Simulation summary

| Crystal | Symmetry | Theory | Permittivity at 633 nm (ε1) | Permittivity at 633 nm (ε2) |
|---|---|---|---|---|
| NbV2Ir | P42/mmc, No. 131 | DFT (r2SCAN) | -4.7 | 41 |
| TlCuScS3 | P21/m | DFT (r2SCAN) | 6.8 | 1.8 |
| Nb2Rh3In | P4/mmm, No. 123 | DFT (r2SCAN) | -0.13 | 32 |
| LiSrSnN | I4mm, No. 107 | DFT (r2SCAN) | 1.9 | 2.5 |
| AuBi2As | R-3m, No. 166 | r2SCAN+rVV10 | -38 | 18 |
| gold(I) phosphide | Pmmn, No. 59 | DFT (r2SCAN) | -4.0 | 27 |
| ScMg5 | Cmmm | DFT (r2SCAN) | -15 | 21 |
| Sc4PdPt2Ag | R-3m | DFT (r2SCAN) | -4.0 | 6.8 |
| LaCu3Zn2 | Cmmm | DFT (r2SCAN) | -11 | 9.3 |
| ordered Hf2.5Zr0.5Zn2 | P4/mmm, No. 123 | DFT (r2SCAN) | 3.4 | 25 |
| Ti5CN4 | Immm, No. 71 | DFT (r2SCAN) | -4.0 | 2.8 |
| Mg4TiPt5 | P4/mmm, No. 123 | DFT (r2SCAN) | -9.4 | 17 |
| Cu3Al | Pm-3n, No. 223 | DFT (r2SCAN) | 11 | 34 |
| LaAu3Ga3 | Pmmn | DFT (r2SCAN) | -7.0 | 19 |
| SrIrIn3Ga | Pmma, No. 51 | DFT (r2SCAN) | 8.3 | 27 |
| La6Ni2Al | Immm | DFT (r2SCAN) | -6.3 | 21 |